First-principles data

[DFT-PBE] MoSSe, freestanding sheet: IP = 5.6 eV
[DFT (LDA)] Al₄SSeTe₂, freestanding sheet: IP = 5.2 eV